Computed values

Compound; Space group; System; Functional; Remark; Formation energy [eV]
Sr2PdAl; R3m; neutral Pd-site vacancy (V_Pd), 28-site supercell, all Δμ = 0 relative to the elemental phases; DFT (LDA); doubtful: it includes the strain energy of another functional's geometry; 2.3
Fe4Pt4Ni5; P-1; neutral Ni-on-Fe antisite (Ni_Fe), 26-site supercell, all Δμ = 0 relative to the elemental phases; MACE-MPA-0 (machine-learned potential); -; 0.2
V3Mo5N8; P2/m; neutral N-site vacancy (v_N) (site 3 of 4), 32-site supercell, all Δμ = 0 relative to the elemental phases; MACE-MPA-0 (machine-learned potential); -; 1.8
TaVN; P3m1; neutral N vacancy, 27-atom cell, from the pure elements; DFT-PBEsol; -; 3.2
Zr4RuRh; P4/mmm; neutral Rh vacancy, 24-atom cell, from the pure elements; DFT-r2SCAN; -; 2.4
Pd3Au13; Amm2; neutral Pd vacancy (next to 11 Au and 1 Pd), 32-atom cell, Pd-rich; PET-MAD-S 1.6 (machine-learned potential); -; 0.9
Ti3VC2P2; P3m1; neutral vanadium-on-Ti antisite (site 3 of 3), 32-site supercell, all Δμ = 0 relative to the elemental phases; SCAN+rVV10; doubtful: it includes the strain energy of another functional's geometry; 0.8
HfPd14Ag; P4/mmm; neutral Pd-site vacancy (V_Pd) (site 2 of 5), 32-site supercell, all Δμ = 0 relative to the elemental phases; DFT-PBEsol; -; 1.3
Mo7RuN8; P3m1; neutral Mo vacancy (site 1 of 3), 32-atom cell, from the pure elements; DFT-HSE06; doubtful: it includes the strain energy of another functional's geometry; 1.4
Ga3N2P; I-4m2; neutral Ga-site vacancy (V_Ga) (next to 4 N), 30-site supercell, all Δμ = 0 relative to the elemental phases; DFT-PBEsol; -; 4.6
PdTa2Te6; C2/m; neutral Pd-on-Te antisite (site 3 of 3), 27-atom cell, from the pure elements; rVV10; -; 1.0
Ga6NP3As2; Pm; neutral Ga-on-As antisite (Ga_As) (site 1 of 2), 24-site supercell, all Δμ = 0 relative to the elemental phases; DFT-r2SCAN; doubtful; 1.9
Hf2GeSiO8; C2; neutral Hf-site vacancy (V_Hf) (site 1 of 2), 24-site supercell, all Δμ = 0 relative to the elemental phases; DFT-r2SCAN; -; 17.9
Ba2ScTaO6; P4/mmm; neutral Sc-on-Ta antisite, 40-atom cell, from the pure elements; DFT-r2SCAN; -; 4.1
Zr3TaS8; R-3m; neutral interstitial C (C_i), 24-site supercell, all Δμ = 0 relative to the elemental phases; optB88-vdW; doubtful: it includes the strain energy of another functional's geometry; 2.2
AuAg6In2; C2/m; neutral Ag-on-In antisite, 36-atom cell, from the pure elements; DFT (LDA); doubtful: it includes the strain energy of another functional's geometry; 0.5
CaLaPd5As2; P4/mmm; neutral Pd interstitial (Pd_i), 36-site supercell, all Δμ = 0 relative to the elemental phases; rev-vdW-DF2; doubtful: it includes the strain energy of another functional's geometry; 2.4
W3Mo5N4; Pmm2; neutral N vacancy (site 2 of 4), 24-atom cell, from the pure elements; MACE-MPA-0 (machine-learned potential); -; 1.5
elpasolite-type K2LiFeF6; Fm-3m; neutral K-site vacancy (V_K), 30-site supercell, all Δμ = 0 relative to the elemental phases; DFT-r2SCAN; -; 6.1
Ag4Al7; P1; neutral N interstitial, 33-atom cell, Al-rich; DFT (LDA); doubtful: it includes the strain energy of another functional's geometry; -1.4
RhSi2; Cmce; neutral Si-site vacancy (V_Si) (4-fold site), 48-atom supercell, Si-rich conditions; SOGGA; doubtful: it includes the strain energy of another functional's geometry; 2.5
Ga5N2PAs2; Cm; neutral Ga vacancy (next to 1 N), 30-atom cell, from the pure elements; BLYP; doubtful: it includes the strain energy of another functional's geometry; 0.8
CdZn5S6; Cm; neutral Zn-site vacancy (V_Zn) (site 4 of 5), 24-site supercell, all Δμ = 0 relative to the elemental phases; PBEsol+D3(BJ); doubtful: it includes the strain energy of another functional's geometry; 4.3
MoCo3; I4/mmm; neutral Mo vacancy, 32-atom cell, Mo-rich; DFT-PBEsol; -; 3.1
Ti4CoPd; P4/mmm; neutral Ti-site vacancy (V_Ti) (14-fold site), 24-site supercell, all Δμ = 0 relative to the elemental phases; DFT-r2SCAN; -; 2.5
Cs2Pb2STe2; C2/m; neutral Pb-site vacancy (V_Pb), 28-site supercell, all Δμ = 0 relative to the elemental phases; DFT-HSE06; doubtful: it includes the strain energy of another functional's geometry; 1.1
SrO4Cl2; -; neutral O-site vacancy (V_O) in a sheet, 28-site supercell, all Δμ = 0 relative to the elemental phases; DFT-r2SCAN; -; 0.3
ZrTiSe2Te2; -; neutral Te-on-Se antisite (Te_Se) in a sheet, 36-site supercell, all Δμ = 0 relative to the elemental phases; DFT (LDA); doubtful: it includes the strain energy of another functional's geometry; 0.6
Y5Zr3N8; R-3m; neutral Y vacancy (site 1 of 3), 32-atom cell, from the pure elements; DFT (LDA); doubtful: it includes the strain energy of another functional's geometry; 6.2
Ti2MoSi2; P4/mbm; neutral Mo-site vacancy (V_Mo), 40-site supercell, all Δμ = 0 relative to the elemental phases; DFT-PBEsol; -; 3.0
Si6CGe5; P1; neutral Si-site vacancy (V_Si) (site 2 of 3), 36-site supercell, all Δμ = 0 relative to the elemental phases; DFT-HSE06; doubtful: it includes the strain energy of another functional's geometry; 3.1
Al3N2As; P3m1; neutral Al interstitial (Al_i), 48-site supercell, all Δμ = 0 relative to the elemental phases; DFT (LDA); doubtful: it includes the strain energy of another functional's geometry; 2.1